First-principles data

At the G0W0@ωB97X-D3(BJ)//ωB97X-D3(BJ) level, gaseous GeH3(NMe2) (name: (dimethylamino)germane) (remark: not checked against measurements) shows an E_B of occupied level 10 (numbered from the HOMO, degenerate levels grouped) of 20.6 eV, an E_B of occupied level 11 (numbered from the HOMO, degenerate levels grouped) of 22.9 eV and an E_B of occupied level 12 (numbered from the HOMO, degenerate levels grouped) of 27.6 eV.

According to G0W0@ωB97X-D3(BJ)//ωB97X-D3(BJ), gaseous BFCl2 (name: dichlorofluoroborane) (remark: not checked against measurements) has an E_B of occupied level 10 (numbered from the HOMO, degenerate levels grouped) of 26.1 eV, an E_B of occupied level 11 (numbered from the HOMO, degenerate levels grouped) of 26.9 eV and an E_B of occupied level 12 (numbered from the HOMO, degenerate levels grouped) of 38.9 eV.

According to G0W0@ωB97X-D3(BJ)//ωB97X-D3(BJ), gaseous SiOBr2 (name: dibromooxosilicon) (remark: not checked against measurements) has an E_B of occupied level 10 (numbered from the HOMO, degenerate levels grouped) of 25.4 eV, an E_B of occupied level 11 (numbered from the HOMO, degenerate levels grouped) of 25.9 eV and an E_B of occupied level 12 (numbered from the HOMO, degenerate levels grouped) of 29.0 eV.

At the G0W0@ωB97X-D3(BJ)//ωB97X-D3(BJ) level, gaseous Si(vinyl)Cl (name: chloro(vinyl)silicon) (remark: not checked against measurements) shows an E_B of occupied level 10 (numbered from the HOMO, degenerate levels grouped) of 24.8 eV and an E_B of occupied level 11 (numbered from the HOMO, degenerate levels grouped) of 25.1 eV.